We ran r2SCAN on the 3C polytype of SiC (F-43m) with tellurium substituting for 3.7% of the silicon at a dopant density of 1.8×10²¹ cm⁻³ (periodic array of neutral dopants, at the undoped r2SCAN lattice, a competing form, site symmetry 3m) (remark: not checked against measurements) and found that its energy relative to the preferred form with site symmetry -43m is 0.000 eV, its mean nearest-neighbor distance of Te is 2.067 Å, its shortest nearest-neighbor distance of Te is 2.048 Å, its longest nearest-neighbor distance of Te is 2.124 Å and its displacement of Te from the lattice site is 0.17 Å.